| crystal | space group | system | theory | remark | vertical emission energy for radiative capture of a hole by the defect in charge state -3 [eV] |
|---|---|---|---|---|---|
| monoclinic HfO2 | P21/c | Nb on Hf's site next to a vacancy of O, on the O site with 4 Hf neighbours at a mean 2.20 Å, net spin 1 μB at charge -2 and 2 μB at charge -3, in a metastable form at charge -3 | HISS | the host also self-traps holes; such values missed their lab check | 5.65 |